Calculated properties

At the r2SCAN-D4/SMD//B3LYP-D4 level, the aqueous Si(GeH3)2(OH)-GeH3 + OH⁻ reaction (Si–Ge cleavage, SiGe cluster model) (3 additional explicit H₂O, etchant at 1 mol L⁻¹, associative reaction path) (remark: this method missed its lab check; the change with temperature is unreliable; ωB97M-V's barriers for Ge and SiGe are far above those from measured etch rates) shows a log10 of the Eyring rate per bond in s⁻¹ (80 °C, 1 mol/L of etchant) of 3.8.